Simulation summary

2H-WSe$_{2}$ in P6$_{3}$/mmc, Pd$_\text{W}$ | r2SCAN+rVV10 with HSE06 band edges | (−/2−) double acceptor level above the valence band 1.39 eV | (−/2−) double acceptor level below the conduction band 0.11 eV
monoclinic C$_{16}$H$_{12}$Cu$_{2}$HgI$_{4}$N$_{2}$S in C2/c | r2SCAN+rVV10 | electric field gradient V$_{zz}$ at Hg 15.6 ×10²¹ V/m² | EFG asymmetry parameter η at the Hg site 0.26 | Hg quadrupolar coupling constant C$_{Q}$ (absolute value) 146 MHz | highest pure quadrupole resonance frequency of mercury 73.9 MHz
ScAsO3 in R3m | r²SCAN | m*$_{pol}$ (electron) 2.3 mₑ
orthorhombic Ti$_{2}$MoAu$_{2}$ in Cmmm | r²SCAN | electric field gradient V$_{zz}$ at Au -28.4 ×10²¹ V/m² | EFG asymmetry parameter η at the Au site 0.91 | Au quadrupolar coupling constant C$_{Q}$ (absolute value) 375 MHz | highest pure quadrupole resonance frequency of gold 212 MHz
monoclinic Ti$_{3}$Rh$_{2}$Pt$_{2}$ in C2/m | r²SCAN | electric field gradient V$_{zz}$ at Pt -8.61 ×10²¹ V/m² | EFG asymmetry parameter η at the Pt site 0.88
berthierite (FeSb$_{2}$S$_{4}$) | r²SCAN | heat capacity at constant volume (50 K) 53.2 J/(mol K) | heat capacity at constant volume (100 K) 106.4 J/(mol K) | heat capacity at constant volume (200 K) 149.8 J/(mol K) | heat capacity at constant volume (298 K) 162.4 J/(mol K) | heat capacity at constant volume (600 K) 171.5 J/(mol K) | heat capacity at constant volume (1000 K) 173.6 J/(mol K)
Cl2 Cs2 S2 U1 in No. 139 | r2SCAN+rVV10 | energy of cohesion 4.39 eV atom⁻¹ | ρ 4.35 g/cm3
tetragonal Sc$_{12}$IrIn$_{3}$ in P4/mmm | r²SCAN | electric field gradient V$_{zz}$ at Ir 24.9 ×10²¹ V/m² | EFG asymmetry parameter η at the Ir site 0.00 | Ir quadrupolar coupling constant C$_{Q}$ (absolute value) 492 MHz | highest pure quadrupole resonance frequency of iridium 246 MHz
Pnnm CaBr2(110) on Pn-3m SiC2N4(110) | r2SCAN+rVV10 with HSE06 band edges | valence band offset (CaBr$_{2}$ relative to SiC$_{2}$N$_{4}$) -0.64 eV | conduction band offset (CaBr$_{2}$ relative to SiC$_{2}$N$_{4}$) -0.32 eV
orthorhombic Cu$_{2}$HgGeTe$_{2}$Se$_{2}$ in Fmm2 | r2SCAN+rVV10 | electric field gradient V$_{zz}$ at Hg -10.3 ×10²¹ V/m² | EFG asymmetry parameter η at the Hg site 0.49
hexagonal Ba$_{3}$HfIr$_{2}$O$_{9}$ in P6$_{3}$/mmc | r²SCAN | electric field gradient V$_{zz}$ at Hf 4.02 ×10²¹ V/m² | Hf quadrupolar coupling constant C$_{Q}$ (absolute value) 328 MHz | highest pure quadrupole resonance frequency of hafnium 70.3 MHz | electric field gradient V$_{zz}$ at Ir 42.2 ×10²¹ V/m² | EFG asymmetry parameter η at the Ir site 0.00
rhombohedral HgGa$_{2}$Se$_{2}$ in R-3m | r2SCAN with spin–orbit coupling | intrinsic a-axis thermopower at 600 K -1050 μV K⁻¹ | undoped c-axis Seebeck coefficient at 600 K 478 μV K⁻¹
Bi2NiInO6 in Pc | r²SCAN | antiferromagnetic-to-paramagnetic transition temperature 65 K | mean-field estimate of the ordering temperature 97 K | Weiss temperature θ$_{W}$ -63 K | bandwidth of spin-wave excitations 34 meV | maximum magnon propagation speed 15 km/s | lowest magnon velocity 4.6 km/s
monoclinic Ba$_{5}$SrO$_{6}$ in C2/m, Ni$_\text{Sr}$, in the growth that favours it most | r2SCAN with HSE06 band edges | formation energy E$_{f}$ of the defect with charge +2 for a Fermi level at the top of the valence band 0.20 eV | formation energy E$_{f}$ of the defect with charge +1 for a Fermi level at the top of the valence band 0.53 eV
monoclinic CaTiSiO$_{5}$ in C2/c, Fe$_\text{Ti}$ | r2SCAN with HSE06 band edges (remark: further charges may be stable) | spectral width of the emission at room temperature (h⁺ capture, initial q = -1) 0.71 eV
cubic TaMnRuGe in F-43m | GW (G0W0@HSE06) | theoretical E$_{g}$ 0.20 eV
I4/mcm Ni2B(110) on Fd-3m Ge(111) | r2SCAN+rVV10 | interface dipole 0.62 eV
tetragonal VPdAu in I4mm | r²SCAN | EFG asymmetry parameter η at the V site 0.76
monoclinic Sr$_{6}$NiRu$_{2}$O$_{12}$ in C2/m | r²SCAN | Weiss temperature θ$_{W}$ -43 K
hexagonal Sr$_{3}$AuGa$_{3}$Ge$_{2}$ in P-62m | r²SCAN | Au quadrupolar coupling constant C$_{Q}$ (absolute value) 73.2 MHz | highest pure quadrupole resonance frequency of gold 36.6 MHz
cubic CrCo in Pm-3m | r²SCAN | saturation magnetization 1.56 T | spin polarization ratio at the Fermi level 81 %
triclinic IrMoTe$_{4}$ in P1 | r2SCAN+rVV10 | Te 5p electron count per atom (filled states) 4.1 | centre of gravity of the occupied Te 5p states with respect to the top of the valence band -3.64 eV
monoclinic C$_{8}$H$_{8}$O$_{2}$ in P2$_{1}$/c, Cl$_\text{O}$, site 4e at 0.11 0.05 0.87, in equilibrium with the phases into which the crystal would decompose | r2SCAN+rVV10 with HSE06 band edges (remark: further charges may be stable) | formation energy E$_{f}$ of the defect with charge +1 for a Fermi level at the top of the valence band -0.27 eV
tetragonal NbAs(001)/tetragonal Ca$_{2}$ZnN$_{2}$(001) | r2SCAN+rVV10 | interface dipole 2.85 eV
orthorhombic Sr$_{4}$Ga$_{3}$Sn in Pmm2 | r²SCAN | universal anisotropy factor A$_{U}$ 0.31
tetragonal YZrBi in P4/nmm | r²SCAN | Curie temperature 53 K | Weiss temperature θ$_{W}$ 77 K
monoclinic CsAlF$_{4}$·2H$_{2}$O in C2/c, mobile holes (h⁺) | HSE06 with spin–orbit coupling (remark: The holes are so heavy that they may hop rather than move in bands, which the calculation assumes) | S (600 K, doping 1e+18 cm⁻³) 820 μV K⁻¹ | S (600 K, doping 1e+19 cm⁻³) 622 μV K⁻¹ | S (600 K, doping 1e+20 cm⁻³) 424 μV K⁻¹ | S (600 K, doping 1e+21 cm⁻³) 225 μV K⁻¹
chalcopyrite AgGaS2 in I-42d, interstitial Ga, in the growth that favours it most | r2SCAN with HSE06 band edges (remark: further charges may be stable) | formation energy E$_{f}$ of the defect with charge +3 for a Fermi level at the top of the valence band -0.47 eV | formation energy E$_{f}$ of the defect with charge +2 for a Fermi level at the top of the valence band 0.63 eV
monoclinic MgAuF$_{6}$ in C2/c, 197Au Mössbauer spectroscopy | r²SCAN | Mössbauer quadrupole splitting of gold -3.14 mm/s | electric field gradient V$_{zz}$ at Au -29.6 ×10²¹ V/m² | EFG asymmetry parameter η at the Au site 0.03
monoclinic Co$_{2}$Ni in C2/m | r2SCAN with spin–orbit coupling | MAE/V 0.76 MJ/m³ | magnetocrystalline anisotropy energy 0.050 meV per magnetic atom | magnetocrystalline anisotropy field μ₀H_A 1.2 T | magnetic hardness parameter κ 0.61 | upper limit of the energy product 504 kJ/m³
monoclinic Cs$_{3}$Al$_{2}$Sb$_{3}$ in P2$_{1}$/m, Mg$_\text{Al}$ | r2SCAN+rVV10 with HSE06 band edges (remark: further charges may be stable) | Franck–Condon relaxation energy on electron trapping by the 0 charge state 0.26 eV | mean phonon energy ħω for electron capture at q = 0 17 meV | S (Huang–Rhys, lower bound) for e⁻ capture at q = 0 15.1 | classical ΔE$_{b}$ for nonradiative electron capture at charge 0 0.54 eV | vertical emission energy for radiative electron capture by the 0 state 0.75 eV | photoluminescence linewidth at room temperature for recombination of a conduction-band electron with the defect in charge state 0 0.28 eV
α-TeO2 in P41212, Sn on Te's site | r2SCAN with HSE06 band edges (remark: further charges may be stable) | crossing-point barrier for nonradiative multiphonon hole capture by the center in charge state -1 0.38 eV